HSE03 predicts that a neutral aluminum monovacancy (next to 4 Al, 6 Cu and 2 Zr) in ZrCu7Al5 [Cm, #8] (26-atom simulation cell) has a near-Fermi-level density of states (DOS, window half-width ≈ 0.4 eV) of 0.338 states/eV per atom.
hybrid DFT (HSE06) predicts that Pb7S2Se2Te3 [P-1, #2] has an enthalpy of formation of -0.5 eV/atom.
optPBE-vdW gives Sc6Ru5Ge(001) surface [Immm, #71] (film 20.2 angstroms in thickness) a near-Fermi-level density of states (DOS, window half-width ≈ 0.2 eV) of 0.645 states/eV per atom.
BEEF-vdW gives Sr3Au2In7 [C2/m] a near-Fermi-level density of states (DOS, window half-width ≈ 0.4 eV) of 0.425 states/eV per atom.
r2SCAN+D3(BJ) gives a neutral calcium monovacancy in Ca2LaN2 [R-3m, #166] (35-atom cell, μi = μi(pure element)) a ΔEf of 2.9 eV.
PET-MAD-S 1.6 (machine-learned potential) gives Hf2ZnC [R-3m, #166] a modulus of rigidity (Hill average) of 89.20 GPa, a polycrystalline Young's modulus (Hill) of 214.2 GPa, an elastic tensor component C11 of 284.6 GPa, an elastic tensor component C12 of 49.21 GPa, an elastic tensor component C13 of 56.64 GPa and an elastic tensor component C33 of 193.6 GPa.
r2SCANh gives a neutral O interstitial in CaInVF6 [P312] (27-atom cell) (remark: doubtful: the run may have ended in a false, metastable or unconverged electronic or spin state) a calculated largest eigenvalue gap in the neighborhood of the Fermi level of 1.301 eV, a calculated energy gap between occupied and unoccupied states of 0.000 eV and a maximum site-projected spin moment of 1.290 μB.
PET-OMat-S (machine-learned potential) gives the (100) surface of GdAu2Si2 [I4/mmm] (8.5 Å film) a specific surface energy of 1.1 J/m^2.
HISS predicts that BaAgVTe3(001) surface [P2_1/m, #11] (film 9.5 angstroms in thickness) has a maximum site-projected spin moment of 2.220 μB.
hybrid DFT (HSE06) gives Ti2RhC(11-20) surface [R-3m, #166] (film 8.9 angstroms in thickness) a vacuum work function of 3.5 eV.
DFT (PBEsol) gives Fe4Ni5(100) surface [I4/mmm, #139] (film 15.0 angstroms in thickness) (remark: doubtful) a degree of spin polarisation around EF of -68.41 %.
DFT (r2SCAN) gives a neutral germanium monovacancy (site 2 of 7) in SnGe13 [Imm2, #44] (supercell of 28 atoms, under germanium-rich conditions) a ΔEf of 2.0 eV.